YScAlInN$_4$ (Cm, #8); DFT (r2SCAN); theoretical E$_{gap}$ 1.86 eV
FeCoPdCu (Pmmm, #47), ε$_{biax}$ = +3% in the (001) plane, all other strains zero; LAK; theoretical E$_{gap}$ 0.00 eV
RbAlPBr (Cc); revPBE; theoretical E$_{gap}$ 2.05 eV
sulvanite Cu3NbS4 (P-43m), -1% uniaxial strain along [001]; HSEsol; theoretical E$_{gap}$ 2.62 eV